## ruthenium substituted for silicon at the (011) twin boundary in C54-structured TiSi2, Γ = 1/1.13 atoms/nm², orthorhombic axes labelled so that a < b < c
RPBE results
remark: not checked against measurements
E_seg,min (from a substitutional site in bulk TiSi2, negative if bound): -0.57 eV